Simulation summary

Within r²SCAN, PtCu6Ga (Fm-3m) is found to have a formation energy from the elements of -0.1 eV/atom. Within r2SCANh, Ti3Sn12OsO32 (Fmmm) (remark: the magnetic order is undecided) is found to have a net spin moment of 0.0 μ_B/atom. Pt2Ge (P-3) was studied in r²SCAN, where its V/N equals 16 Å3/atom. CsDySe2 (R-3m) was studied in r2SCAN+rVV10, where its density equals 5.93 g/cm^3 and its ΔE vs. competing phases equals -99 meV/atom. Within r2SCAN+rVV10, Fr6AlSb3 (P21/m) is found to have a bulk modulus B_0 of 15 GPa. Within r²SCAN, Ni2Sn5 (I4/mmm) is found to have a net spin moment of 0.0 μ_B/atom. Au2ScInO4 (R-3m) was studied in r2SCAN+rVV10, where its V/N equals 14 Å3/atom. Within r²SCAN, a (110)-oriented BaCo2P4 surface (I4/mmm) is found to have a specific surface energy of 0.7 J/m^2. K2LaIn3B4SbN4 (P3m1) was studied in r²SCAN, where its density equals 3.58 g/cm^3, its ΔE vs. competing phases equals 97 meV/atom, its cohesion energy equals 4.89 eV/atom and its electronic DOS g(E_F) equals 0.29 per eV per atom. wurtzite HgS (P63mc) was studied in the study of doping limits (r2SCAN+rVV10, against HSE06's band edges), where its p-type Fermi-level pinning energy above the valence-band maximum equals 0.14 eV and its depth of the n-type pinning level below the bottom of the conduction band equals -0.96 eV. Within r²SCAN, Mo6Ni6C (Fd-3m) is found to have a density of 9.84 g/cm^3, a ΔE vs. competing phases of -5 meV/atom, a cohesion energy of 5.39 eV/atom and an electronic DOS g(E_F) of 0.96 per eV per atom. RbGdO2 (R-3m) was studied in r²SCAN, where its density equals 6.44 g/cm^3, its ΔE vs. competing phases equals -113 meV/atom and its cohesion energy equals 5.48 eV/atom.